Computed values

Crystal & Symmetry & System & Functional & Remark & Result \\
\hline
NaInBr$_{4}$ & No. 156 & - & r2SCAN+D4 & doubtful: the gap is so narrow that the bands may be inverted & hole effective mass (harmonic mean over directions) 0.493 m_e \\
GeTiO$_{3}$ & No. 148 & (0001)-plane biaxial strain: -3%, cell clamped out of plane & vdW-DF2 & - & hole effective mass (harmonic mean over directions) 0.718 m_e; E$_{strain}$ 20.01 meV/atom; average in-plane stress (σ$_{xx}$ + σ$_{yy}$)/2 (tensile > 0) -7.542 GPa \\
ordered Hf$_{0.5}$Zr$_{0.5}$O$_{2}$ & No. 7 & under 4 GPa & DFT (PBEsol) & doubtful & hole effective mass (harmonic mean over directions) 2.382 m_e \\
ordered MoSe$_{1.5}$Te$_{0.5}$ & No. 164 & - & DFT-LDA & - & hole effective mass (harmonic mean over directions) 1.015 m_e \\
ordered Cd$_{0.25}$Zn$_{0.75}$S$_{0.75}$Se$_{0.25}$ & No. 160 & - & DFT (PBEsol) & - & hole effective mass (harmonic mean over directions) 0.319 m_e; G$_{VRH}$ 26.95 GPa; E$_{VRH}$ 71.71 GPa; elastic stiffness coefficient c$_{11}$ 114.4 GPa; elastic stiffness coefficient c$_{12}$ 53.93 GPa \\
β-silicon nitride & No. 176 & +1% biaxial strain parallel to (0001) & GFN1-xTB (tight binding) & - & hole effective mass (harmonic mean over directions) 1.756 m_e; E$_{strain}$ 2.897 meV/atom; average in-plane stress (σ$_{xx}$ + σ$_{yy}$)/2 (tensile > 0) 4.040 GPa \\
PbAl$_{2}$ZrO$_{6}$ & No. 121 & - & rSCAN & - & hole effective mass (harmonic mean over directions) 0.764 m_e \\
CsLiPb2Cl6 & P4/mmm & at 3 GPa & DFT (PBE) & - & hole effective mass (harmonic mean over directions) 0.279 m_e \\
Al$_{2}$GaP$_{2}$As & No. 156 & - & DFT (PBE) & - & hole effective mass (harmonic mean over directions) 0.210 m_e \\
LaBi$_{2}$FeO$_{6}$ & No. 146 & under 20 GPa & r2SCAN meta-GGA & doubtful & hole effective mass (harmonic mean over directions) 2.038 m_e \\
ordered Sn$_{0.5}$Ge$_{0.5}$Si$_{2}$N$_{4}$ & No. 6 & (001)-plane biaxial strain: +3%, cell clamped out of plane & GFN1-xTB (tight binding) & doubtful & hole effective mass (harmonic mean over directions) 2.378 m_e \\
TaVO$_{5}$ & No. 11 & - & r2SCAN meta-GGA & - & hole effective mass (harmonic mean over directions) 2.424 m_e \\
ordered CaZr$_{0.5}$Ti$_{0.5}$O$_{3}$ & No. 123 & - & r2SCAN meta-GGA & - & hole effective mass (harmonic mean over directions) 1.461 m_e \\
ordered Hf$_{0.5}$Ti$_{0.5}$SSe & No. 5 & - & DFT (PBEsol) & - & hole effective mass (harmonic mean over directions) 0.899 m_e; G$_{VRH}$ 7.62 GPa; E$_{VRH}$ 19.07 GPa; ν$_{H}$ 0.251; longitudinal wave velocity of the polycrystalline aggregate 2.252 km s⁻¹ \\
NaSbTe$_{2}$ & No. 166 & under uniaxial strain of +3.6% in the [0001] direction & DFT-LDA & - & hole effective mass (harmonic mean over directions) 0.589 m_e; E$_{strain}$ 3.665 meV/atom; uniaxial tensile stress (negative in compression) 1.163 GPa \\
InAl2As3 & C222 & - & DFT-LDA & - & hole effective mass (harmonic mean over directions) 0.163 m_e \\
Na$_{2}$H$_{8}$AsPO$_{10}$ & No. 6 & under 3 GPa & LAK & doubtful: the cell isn't fully relaxed & hole effective mass (harmonic mean over directions) 7.000 m_e \\
HfWO$_{5}$ & No. 31 & under uniaxial strain of -1.5% in the [100] direction & RPBE & doubtful & hole effective mass (harmonic mean over directions) 1.581 m_e \\
AlBN$_{2}$ & No. 156 & +2% biaxial strain parallel to (0001) & DFT (PBE) & - & hole effective mass (harmonic mean over directions) 0.798 m_e \\
Sr$_{2}$AlNbO$_{6}$ (strontium aluminum niobate) & No. 123 & - & TPSS & doubtful & hole effective mass (harmonic mean over directions) 1.223 m_e \\
Li$_{2}$CO$_{3}$ (lithium carbonate) & No. 194 & - & DFT (PBE) & doubtful & hole effective mass (harmonic mean over directions) 1.570 m_e \\
In2GaAl3N6 & Cm & +1.5% biaxial strain in the (001) plane & DFT (PBE) & doubtful & hole effective mass (harmonic mean over directions) 0.569 m_e \\
Pb2AlBiO6 & Fm-3m & at 8 GPa & DFT (PBEsol) & - & hole effective mass (harmonic mean over directions) 0.769 m_e \\
BeSnO$_{2}$ & No. 122 & - & DFT (PBEsol) & - & hole effective mass (harmonic mean over directions) 0.594 m_e \\